First-principles data

compound & space group & case & method & remark & result \\
\hline
HfTaS2Te2 & P2/m & 2D form, 1 ML & optB86b-vdW & doubtful: it includes the strain energy of another functional's geometry & ΔH$_f$ -0.87 eV/atom \\
InAlN$_2$ & Pmn2$_1$ & - & CHGNet 0.3.0 (machine-learned potential) & - & θ$_D$ from elastic constants 440.7 K \\
SiGe$_5$ & P2$_1$ & - & HSEsol & - & computed band gap E$_g$ 1.08 eV \\
Ga$_4$PN$_3$ & P$\bar{4}$3m & sulfur atom occupying a nitrogen lattice site (S$_\text{N}$), substitution level 1/12 & r²SCAN+SOC & doubtful: it includes the strain energy of another functional's geometry & substitution energy -0.41 eV \\
ZnCdMn4S8 & F-43m & - & PBEsol & - & density of electronic states g(E) within roughly 0.4 eV on either side of the Fermi level 0.651 states/eV per atom; spin polarization ratio near the Fermi energy -68.56 %; maximum spin magnetic moment on a single atom 2.048 μB \\
Nb6AlSiC4 & P-6m2 & Pb substituting for Al, 1 in 4 & r2SCAN & doubtful: it includes the strain energy of another functional's geometry & substitution energy 1.29 eV \\
InAl2N3 & - & (11-20) film, about 10 Å thick (on the ordered crystal's own axes) & PBE & - & valence band maximum below the vacuum level 5.21 eV \\
NiSi2 & - & (111) film, about 9 Å thick, with Cu for the outermost Si & PBEsol & - & density of electronic states g(E) within roughly 0.2 eV on either side of the Fermi level 0.385 states/eV per atom \\
(010)-oriented Ag$_2$CuSn surface & Pm & 20.6 Å thick film & optB88-vdW & - & density of electronic states g(E) within roughly 0.2 eV on either side of the Fermi level 0.288 states/eV per atom \\
Ga2PSb & P3m1 & - & r²SCAN+rVV10 & - & density of electronic states g(E) within roughly 0.4 eV on either side of the Fermi level 0.045 states/eV per atom \\
AgInTe2 & R-3m & - & r2SCAN & - & density of electronic states g(E) within roughly 0.2 eV on either side of the Fermi level 0.477 states/eV per atom; mean magnitude of the group velocity on the Fermi surface 6.150 10⁵ m/s \\
TiVO4 & Pmn21 & (010) surface, 11.1 Å film & r2SCAN & doubtful: it includes the strain energy of another functional's geometry & surface energy per unit area 0.71 J/m^2 \\
LiC & Immm & neutral vacancy on the lithium sublattice (V$_\text{Li}$), periodic cell with 32 atoms & PBE & - & average displacement of first-nearest-neighbor atoms away from the defect site 0.066 angstrom; maximum atomic displacement in the host lattice 0.243 angstrom \\
InGa$_2$P$_3$ & P6$_3$mc & neutral vacancy on the phosphorus sublattice (V$_\text{P}$) (next to 1 Ga and 3 In), 36-atom cell, chemical potentials of the pure elements & r²SCAN+D3(BJ) & doubtful: it includes the strain energy of another functional's geometry & formation energy 2.50 eV \\
Ba$_2$TiSnO$_6$ & Fm$\bar{3}$m & - & PBE & - & ΔH$_f$ -2.64 eV/atom \\
(11$\bar{2}$0)-oriented InGaP$_2$ surface & P3m1 & 4.0 Å thick film & PBEsol+D3 & - & valence band maximum below the vacuum level 5.58 eV \\
NbMoSe4 & - & sheet & PBEsol & - & work function Φ 5.55 eV \\
(110)-oriented chalcopyrite silver gallium sulfide surface & I$\bar{4}$2d & 6.0 Å thick film & LDA & doubtful: it includes the strain energy of another functional's geometry & surface energy per unit area 0.60 J/m^2 \\
CdH$_2$O$_2$ & - & nitrogen atom occupying an oxygen lattice site (N$_\text{O}$) in a sheet, substitution level 1/14 & LDA & - & computed max. energy gap near E$_F$ 1.760 eV; computed E$_{LUMO}$ − E$_{HOMO}$ 0.000 eV \\
Ta$_4$C$_3$ & R3m & neutral vacancy on the tantalum sublattice (V$_\text{Ta}$) (site 4 of 4), carbon-rich, 28 atoms/cell & PBEsol & - & formation energy 4.53 eV \\
Zr$_3$NbC$_4$ & R$\bar{3}$m & neutral vacancy on the carbon sublattice (V$_\text{C}$) (next to 3 Nb and 3 Zr), periodic cell with 32 atoms & PBE & - & average displacement of first-nearest-neighbor atoms away from the defect site 0.081 angstrom; maximum atomic displacement in the host lattice 0.107 angstrom \\
(0001)-oriented Ag$_3$Cd surface & P6$_3$/mmc & 9.5 Å thick film & WC & - & density of electronic states g(E) within roughly 0.2 eV on either side of the Fermi level 0.440 states/eV per atom \\
(001)-oriented tetragonal cesium perrhenate surface & I4$_1$/amd & 14.7 Å thick film & r2SCAN & - & EA 3.17 eV \\
germanium monosulfide & R3m & neutral vacancy on the sulfur sublattice (V$_\text{S}$), sulfur-rich, 32 atoms/cell & PBEsol & doubtful & formation energy 1.99 eV \\